With HSE06 at r²SCAN's lattice, we obtain for N at an interstitial site (N<sub>i</sub>) in monoclinic HfO<sub>2</sub> (defect charge -1, O site with CN = 3, C1 point symmetry) (remark: the structure may be metastable in r2SCAN) a N–O bond length at the defect of 1.480 Å. With rev-vdW-DF2, we obtain for the dissociation of adsorbed N<sub>2</sub>H<sub>4</sub> into adsorbed NH<sub>2</sub>NH and H on Br-precovered Mo(110) (6.2 Br atoms per nm²) (1.12 nm² surface supercell) (remark: this method missed its lab check on clean surfaces' barriers; any barrier to entering the layer is left out) an apparent activation energy relative to the gas-phase reactant of -0.77 eV. With B3LYP-D4/C-PCM, we obtain for F⁻-mediated aqueous Si–N bond hydrolysis in the Si(NHSiH<sub>3</sub>)<sub>3</sub>-NH<sub>2</sub> cluster model of SiN_x (extra explicit waters: 3, etchant: 1 M, mechanism: associative) (remark: this method missed its lab check; ωB97M-V's Si-N barriers are far below those from measured etch rates) a Gibbs free energy at 25 °C of the upper point relative to the lower point (points taken from the ωB97M-V barrier) of 99.1 kJ mol⁻¹. Calculations on near-interfacial oxygen vacancy in the Al<sub>2</sub>O<sub>3</sub>/GaN(0001) system (depth 2.9 Å in a-Al<sub>2</sub>O<sub>3</sub> from interface 2 with the N face (000-1) of GaN, site with 3 Al neighbours) with r2SCAN (remark: one site in one model; shallow levels aren't counted; includes a wider rearrangement of the stack; a lower structure may be missing) yield a most stable defect charge state with the Fermi energy at the valence-band maximum of GaN of 2 e and a most stable defect charge when the Fermi energy is at the bottom of the GaN conduction band of 0.00 e.